F occupying the oxygen site in a-InGaZnO$_{4}$, at an O site originally bonded to Ga at 1.89 Å, Zn at 1.95 Å, In at 2.12 Å
functional: DD-PBE0
remark: a learned potential made the glass; not checked against measurements; one site in one model
(+/-) charge transition level below the CBM: -0.97 eV

amorphous SiO2 with 4.1 OH per nm², (cyclopentadienyl)tris(dimethylamido)hafnium adsorbed on a full inhibitor layer of benzotriazole (bound by benzotriazole + OH* → C6H4N3* + H2O; 2.1 per nm²), less one molecule per cell,, 1.45 nm² cell
functional: r2SCAN+rVV10
remark: not checked against measurements; one patch of a glass that a learned potential made; the reference layer relaxed to a lower form; the slab has a lower form
E$_{ads}$ of the molecule (negative = bound): -0.96 eV